Simulation summary

The (110) surface of GeSe2 (Fdd2) was studied in the study of adsorption in HSE06 (starting from r2SCAN+rVV10's structures), where its CO adsorption energy (HSE06) equals -0.03 eV.